Task: estimate the DFT-PBEsol result for CdTiTeO₆ (#149).
Answer: Hill-averaged shear modulus GH 47.02 GPa, Hill Young's modulus EH 125.1 GPa, elastic tensor component C11 255.2 GPa, elastic tensor component C12 137.7 GPa and elastic tensor component C13 70.55 GPa

Q: What does MS2 give for ScMnCuPt (F-43m)?
A: The net magnetization is 1.1 μ_B/atom.

Q: What does v2-sregTM give for Sc2HfN (Immm)?
A: The calculated band gap is 0.0 eV.

Task: estimate the DFT (r2SCAN) result for bismuth metasilicate (Bi₂SiO₅) (#36).
Answer: ΔEf -2.0 eV atom⁻¹

Q: What does DFT-PBEsol give for V2Ni (Fmmm) (+1% biaxial strain in the (010) plane)?
A: The density of electronic states g(E) within roughly 0.2 eV on either side of the Fermi level is 1.001 states/eV per atom, the mean Fermi speed is 3.363 10⁵ m/s, the energy difference ΔE with respect to the unstrained lattice is 2.299 meV atom⁻¹ and the average in-plane stress (tensile positive) is 2.857 GPa.

Q: What does optPBE-vdW give for Ta₇Mo (#65) (remark: without LO-TO splitting)?
A: The highest Γ-point phonon frequency is 190 cm⁻¹.

Q: What does DFT (LDA) give for Mg2Cd2Zn2TeSe5 (Pm) (remark: doubtful: it includes the strain energy of another functional's geometry)?
A: The alloy formation enthalpy from the R3m parent compounds MgCdZnTe₃ and MgCdZnSe₃ is 32.19 meV atom⁻¹.

Task: estimate the DFT (r2SCAN) result for CaAg5 (F-43m).
Answer: cell length a 7.816 Å, calculated density 8.060 g/cm3 and mean distance to the closest neighbouring atom 2.916 Å